β-ZrF4 (100) surface, top Zr atom (originally bonded to 6 F) carrying 2 THF, 1.54 nm² cell by r2SCAN+rVV10 => Bader charge of the Zr atom 2.88 e, total Bader charge of the ligands 0.23 e, outward displacement of the Zr atom 0.17 Å, length of the Zr atom's shortest bond to the surface 2.08 Å, number of the Zr atom's remaining bonds to the surface 5
β-ZrF4 (100) surface, top Zr atom (originally bonded to 6 F) carrying 2 py (py = pyridine), 1.54 nm² cell by r2SCAN+rVV10 (remark: a state may be metastable) => Bader charge of the Zr atom 2.85 e, total Bader charge of the ligands 0.32 e, outward displacement of the Zr atom -0.03 Å, length of the Zr atom's shortest bond to the surface 2.06 Å, number of the Zr atom's remaining bonds to the surface 6
rutile germanium oxide [P4_2/mnm], Zr on the Ge site (ZrGe) by r²SCAN => Bader charge of the Zr atom (defect charge 0) 2.73 e
Zr on W's site in free-standing monolayer 2H-WSe2 by HSE (remark: such sites, shapes and spins missed their lab check) => Bader charge of the Zr atom (charge -1) 1.78 e, net spin moment (charge -2) 0.0 μB, distance from the Zr atom to its nearest neighbour, Se (charge -2) 2.63 Å, Bader charge of the Zr atom (charge -2) 1.76 e
fluorinated monoclinic ZrO2(-111) surface at a F coverage of 18.0 nm⁻², top Zr atom (originally bonded to already come out onto the surface, 6.4 Å from its site, and has 6 F) carrying 1 TMEDA (TMEDA = tetramethylethylenediamine), in a rebuilt form of the surface, 1.33 nm² cell by r2SCAN+rVV10 (remark: the surface has many rebuilt forms, and lower ones may exist; the surface is metastable, as it has a lower form) => Bader charge of the Zr atom 2.75 e, total Bader charge of the ligands 0.30 e, outward displacement of the Zr atom -1.35 Å, length of the Zr atom's shortest bond to the surface 2.09 Å, number of the Zr atom's remaining bonds to the surface 4
fluorinated monoclinic ZrO2(-111) surface at a F coverage of 18.0 nm⁻², top Zr atom (originally bonded to already come out onto the surface, 6.4 Å from its site, and has 6 F) carrying 2 NMe2 (the surface has 2 F fewer), in a rebuilt form of the surface, 1.33 nm² cell by r2SCAN+rVV10 (remark: includes a rearrangement of the surface; the surface has many rebuilt forms, and lower ones may exist; the surface is metastable, as it has a lower form) => Bader charge of the Zr atom 2.52 e, total Bader charge of the ligands -0.86 e, outward displacement of the Zr atom -0.52 Å, length of the Zr atom's shortest bond to the surface 2.18 Å, number of the Zr atom's remaining bonds to the surface 4
wurtzite indium(III) nitride [P6_3mc], Zr on the In site (ZrIn) by r²SCAN => Bader charge of the Zr atom (defect charge +1) 2.32 e
InAl7N8 [Cm], Zr on the Al site (ZrAl), an ordered alloy, on the 4b site with 4 N neighbours at a mean 1.90 Å by r²SCAN => Bader charge of the Zr atom (defect charge +1) 2.31 e